With r2SCAN+rVV10, we obtain for a surface Hf atom (bonded to 6 O, and to F of the adsorbate; 1.5 Å below the adsorbate-free surface's top heavy atom; one of 2 alike) beside reacted XeF2 (split into Xe (on Hf) and 2 × F (on Hf)) on hydroxylated monoclinic HfO$_{2}$ ($\bar{1}$11) facet with 2.3 terminal OH and 2.3 μ-OH groups per nm² (at a coverage of 0.76/nm²) (remark: other products may be lower) a minimum bond distance r$_{min}$(Hf–O) of 2.12 Å, a longest Hf-O bond distance of 2.21 Å and a Hf–F bond length to the adsorbate of 1.94 Å.